Simulation summary

We ran DFT-r2SCAN on a neutral Au vacancy (next to 10 Au and 2 Ti) in TiAu8 [I4/mmm] (27-atom cell) and found that its mean outward displacement of first-shell atoms from the defect site is -0.074 Å and its largest atomic shift in the host crystal is 0.185 Å.

When Zr_Hf^0 in HfZrO2Se2 [Pmm2, orthorhombic] (24-atom host supercell) is calculated with DFT-PBEsol, the mean outward displacement of first-shell atoms from the defect site is 0.005 Å and the largest atomic shift in the host crystal is 0.040 Å.

We ran DFT-PBEsol on V_F^0 in NaHF2 [Pnnm, orthorhombic] (32-atom host supercell) and found that its mean outward displacement of first-shell atoms from the defect site is -0.061 Å and its largest atomic shift in the host crystal is 0.086 Å.

We ran DFT-r2SCAN on a neutral C-on-N antisite in Hf4TiCN4 [I4/m] (30-atom cell) and found that its mean outward displacement of first-shell atoms from the defect site is -0.026 Å and its largest atomic shift in the host crystal is 0.062 Å.

When a neutral Ge vacancy (site 7 of 7) in Sn7Ge7Si2 [P3m1] (48-atom cell) is calculated with DFT-r2SCAN, the mean outward displacement of first-shell atoms from the defect site is -0.449 Å and the largest atomic shift in the host crystal is 0.622 Å.

When a neutral Zr vacancy in Zr2Ir3PtSi4 [P-4m2] (30-atom cell) is calculated with DFT-r2SCAN, the mean outward displacement of first-shell atoms from the defect site is -0.002 Å and the largest atomic shift in the host crystal is 0.148 Å.

We ran DFT-PBEsol on a neutral Yb vacancy in YbNi2 [Fd-3m] (24-atom cell) and found that its mean outward displacement of first-shell atoms from the defect site is -0.039 Å.

We ran DFT-r2SCAN on Mg_Cu^0 (6-fold site) in MgCu2O4 [Imma, orthorhombic] (28-atom host supercell) (remark: doubtful) and found that its mean outward displacement of first-shell atoms from the defect site is 0.097 Å and its largest atomic shift in the host crystal is 0.146 Å.

We ran DFT-r2SCAN on As_Fe^0 in FeZrAs2 [P4/nmm, tetragonal] (32-atom host supercell) and found that its mean outward displacement of first-shell atoms from the defect site is 0.293 Å and its largest atomic shift in the host crystal is 0.302 Å.

When V_Zn^0 (12-fold site) in Mg2Ir3Zn3 [Amm2, orthorhombic] (24-atom host supercell) is calculated with DFT-r2SCAN, the mean outward displacement of first-shell atoms from the defect site is -0.025 Å and the largest atomic shift in the host crystal is 0.210 Å.

We ran DFT-r2SCAN on Ca_Pt^0 (4-fold site) in Ca2RhPt3Si4 [P-4m2, tetragonal] (40-atom host supercell) and found that its mean outward displacement of first-shell atoms from the defect site is 0.230 Å and its largest atomic shift in the host crystal is 0.235 Å.

We ran DFT-r2SCAN on V_Zn^0 (site 2 of 3) in Mg3Cd2Zn3S8 [Pm, monoclinic] (32-atom host supercell) (remark: doubtful: the cell, or its vacuum, may be too small for this result) and found that its mean outward displacement of first-shell atoms from the defect site is 0.380 Å and its largest atomic shift in the host crystal is 0.976 Å.

We ran DFT-r2SCAN on V_Mg^0 (8-fold site) in Ba3SrMg4 [P4/mmm, tetragonal] (32-atom host supercell) and found that its mean outward displacement of first-shell atoms from the defect site is -0.002 Å and its largest atomic shift in the host crystal is 0.128 Å.

We ran DFT-HSE06 on a neutral Si vacancy (site 1 of 2) in LuSi2NbO8 [I-4] (60-atom cell) and found that its mean outward displacement of first-shell atoms from the defect site is 0.131 Å and its largest atomic shift in the host crystal is 0.203 Å.

When a neutral Cu-on-Pt antisite in PtPd4Cu3 [Pmma] (32-atom cell) is calculated with DFT-r2SCAN, the mean outward displacement of first-shell atoms from the defect site is -0.027 Å and the largest atomic shift in the host crystal is 0.072 Å.

When Sb_Si^0 in Ni9Si2Sb [P4/mmm, tetragonal] (48-atom host supercell) is calculated with DFT-r2SCAN, the mean outward displacement of first-shell atoms from the defect site is 0.082 Å and the largest atomic shift in the host crystal is 0.093 Å.